[DFT (PBE)] vanadium(II) selenide(10-10) surface [P6_3/mmc], film thickness 12.7 Å: density of states within about 0.2 eV of the Fermi level = 0.998 states/eV per atom, spin polarisation near the Fermi level = 54.57 %, largest spin moment on one atom = 1.837 μB
[r2SCAN meta-GGA] AlWRu [P3m1], (11-20) surface, 4.2 Å film: density of states within about 0.2 eV of the Fermi level = 0.886 states/eV per atom
[DFT (PBEsol)] Hf2GeSi3 [C2]: density of states within about 0.2 eV of the Fermi level = 0.306 states/eV per atom
[r2SCAN meta-GGA] L10 PdAu(110) surface, film thickness 6.0 Å: density of states within about 0.2 eV of the Fermi level = 0.998 states/eV per atom
[r2SCAN meta-GGA] TiNbSiGe(010) surface [Cm], film thickness 5.4 Å: density of states within about 0.2 eV of the Fermi level = 0.597 states/eV per atom
[DFT-LDA] AuGa, (001)-cut slab, around 13 angstroms thick, outermost gallium swapped out for zinc: density of states within about 0.2 eV of the Fermi level = 0.278 states/eV per atom
[DFT (PBEsol)] manganese bismuthide(11-20) surface [P6_3/mmc], film thickness 4.1 Å: density of states within about 0.2 eV of the Fermi level = 0.619 states/eV per atom, spin polarisation near the Fermi level = -10.43 %, largest spin moment on one atom = 3.262 μB
[DFT (PBEsol)] WMo3N4(11-20) surface [P-6m2], film thickness 7.1 Å: density of states within about 0.2 eV of the Fermi level = 0.586 states/eV per atom
[DFT (PBE)] AlWCN(11-20) surface [P3m1], film thickness 9.4 Å: density of states within about 0.2 eV of the Fermi level = 0.293 states/eV per atom
[DFT (PBE)] calcium dicarbide(001) surface [Cmcm], film thickness 4.8 Å: density of states within about 0.2 eV of the Fermi level = 0.825 states/eV per atom
[vdW-DF-cx] AgAl3(001) surface [C2/m], film thickness 14.9 Å (remark: doubtful): density of states within about 0.2 eV of the Fermi level = 0.363 states/eV per atom
[WC] HfTa3(010) surface [Cmmm], film thickness 11.8 Å: density of states within about 0.2 eV of the Fermi level = 1.445 states/eV per atom
[r2SCAN meta-GGA] InAlAs2 [P-3m1]: density of states within about 0.2 eV of the Fermi level = 0.323 states/eV per atom, mean Fermi velocity = 6.133 10⁵ m/s
[optB88-vdW] WMoSi4(110) surface [P4/mmm], film thickness 4.5 Å: density of states within about 0.2 eV of the Fermi level = 0.641 states/eV per atom
[DFT (PBEsol)] hexagonal Ni3Sn (remark: doubtful): density of states within about 0.2 eV of the Fermi level = 0.579 states/eV per atom
[DFT-LDA] hafnium(IV) carbide, (110)-cut slab, around 14 angstroms thick, outermost hafnium swapped out for zirconium (remark: doubtful): density of states within about 0.2 eV of the Fermi level = 0.315 states/eV per atom
[DFT (PBEsol)] Pt3Au2Cu, (100)-cut slab, ca. 9 Å thick, in the ordered crystal's own setting, outermost Au sites occupied by Ag (remark: doubtful): density of states within about 0.2 eV of the Fermi level = 0.644 states/eV per atom
[DFT (PBE)] NbSSe [P3m1], 2D slab, 2 ML: density of states within about 0.2 eV of the Fermi level = 0.620 states/eV per atom
[DFT (PBEsol)] VSiC2 [R3m]: density of states within about 0.2 eV of the Fermi level = 0.515 states/eV per atom, mean Fermi velocity = 2.647 10⁵ m/s
[DFT (PBE)] Ga2CO(11-20) surface [P3m1], film thickness 5.0 Å (remark: doubtful): density of states within about 0.2 eV of the Fermi level = 0.171 states/eV per atom
[DFT (PBEsol)] RuNbO4(100) surface [Cmmm], film thickness 9.7 Å: density of states within about 0.2 eV of the Fermi level = 0.806 states/eV per atom
[DFT-LDA] Ni [Fm-3m], (111) surface, 13.8 Å film: density of states within about 0.2 eV of the Fermi level = 1.742 states/eV per atom, spin polarisation near the Fermi level = -78.45 %, largest spin moment on one atom = 0.606 μB
[DFT-LDA] OsCoSb4 [P2/m] (remark: doubtful): density of states within about 0.2 eV of the Fermi level = 0.174 states/eV per atom
[r2SCAN meta-GGA] manganese aluminum germanide, (100)-cut slab, thickness t ≈ 8 Å: density of states within about 0.2 eV of the Fermi level = 0.366 states/eV per atom, spin polarisation near the Fermi level = -23.54 %, largest spin moment on one atom = 3.248 μB
[DFT (PBEsol)] Co2NiSi6 [Immm]: density of states within about 0.2 eV of the Fermi level = 0.212 states/eV per atom
[PW91] TiZrC2 [P4/mmm]: density of states within about 0.2 eV of the Fermi level = 0.155 states/eV per atom, mean Fermi velocity = 4.830 10⁵ m/s
[DFT (PBEsol)] TiVSi4(010) surface [Amm2], film thickness 3.5 Å: density of states within about 0.2 eV of the Fermi level = 1.256 states/eV per atom
[DFT (PBE)] tin monocarbide [Pnnm]: density of states within about 0.2 eV of the Fermi level = 0.097 states/eV per atom
[r2SCAN meta-GGA] zinc-blende tantalum(IV) carbide(110) surface, film thickness 8.4 Å: density of states within about 0.2 eV of the Fermi level = 0.257 states/eV per atom
[DFT (PBE)] ZrTi5N6(010) surface [C2/m], film thickness 4.6 Å: density of states within about 0.2 eV of the Fermi level = 0.495 states/eV per atom
[DFT (PBEsol)] alpha-elemental thallium: density of states within about 0.2 eV of the Fermi level = 0.448 states/eV per atom, mean Fermi velocity = 10.54 10⁵ m/s
[rVV10] In2SbBi [P4mm], 2D slab, thickness 1 layer: density of states within about 0.2 eV of the Fermi level = 0.249 states/eV per atom